Within r2SCAN+rVV10, a (311) slab of rock-salt cadmium telluride (remark: perhaps lowered by a distortion) is found to have a surface energy per unit area of 0.4 J/m^2.

Within DFT (r2SCAN), cubic ThIr₃ (space group Pm3̄m) is found to have an incompressibility of 227 GPa.

A (202̄1) slab of hexagonal CaCu₅ (space group P6/mmm) was studied in DFT (r2SCAN), where its work function φ equals 3.6 eV.

Within r2SCAN+rVV10, the (001) surface of HfGeSe3 (space group Pnma) is found to have an IP of 5.4 eV.

A (001) slab of tetragonal CuIn₃P₂Te₂ (space group P4̄m2) was studied in r2SCAN+rVV10, where its IP equals 5.7 eV.

Ag2HgSnSeS3 (space group P1) was studied in r2SCAN+rVV10, where its volume per atom equals 25 Å^3/atom.

Within r2SCAN+rVV10, trigonal Ti₆N (space group P3̄1m) is found to have a mass density of 4.68 g/cm3, a decomposition energy (negative if stable) of 24 meV/atom, a cohesive energy (E_coh) of 5.52 eV atom⁻¹ and a density of states at the Fermi energy of 0.75 per eV per atom.

Within r2SCAN+U, monoclinic ordered Mg₀.₇₅Zn₀.₂₅FeP₄O₁₂ (space group P2) is found to have a maximum magnetic moment on an individual atom of 3.46 μB, a volume magnetization μ_0M of 0.00 T and an energy gain of the FM state over the most stable alternative spin configuration of -2 meV per magnetic atom.

Within r2SCAN+rVV10, a (001) slab of I-copper tungsten selenide is found to have an IP of 5.4 eV.

tetragonal Mg₄Hg₁₁MnSe₁₆ (space group I4̄2m) was studied in r2SCAN+rVV10, where its calculated band gap equals 0.3 eV.

Within hybrid DFT (HSE06), orthorhombic CsGd₂CuS₄ (space group Cmcm) is found to have a calculated band gap of 2.0 eV.

A (213̄0) slab of 2H-silver aluminum oxide was studied in r2SCAN+U+rVV10, where its surface energy per unit area equals 1.5 J/m^2.

Within r2SCAN+rVV10, Hf3ZrO8 (space group I-42m) is found to have a formation energy of -3.8 eV atom⁻¹.

Within hybrid DFT (HSE06), monoclinic PbNb₂O₆ (lead metaniobate) (space group C2/c) is found to have a calculated direct band gap of 4.00 eV.

An interstitial silver atom in tetragonal Cd₂OSe (space group I4̄2d) was studied in the study of a defect (r2SCAN, against HSE06's band edges), where its ΔE_f of the defect at midgap under optimal growth conditions for its formation equals 0.62 eV and its formation energy of the interstitial with the Fermi level at midgap, referenced to the pure element equals 0.62 eV.

Measurements on GaN (P63mc) find a shear modulus of 121 GPa (hexagonal, Voigt average of measured single-crystal stiffnesses) and a Young's modulus of 295 GPa (nanoindentation). Within DFT (r2SCAN), wurtzite gallium(III) nitride (space group P6₃mc) is found to have a modulus of rigidity (G) of 114 GPa and a Young's modulus E of 287 GPa.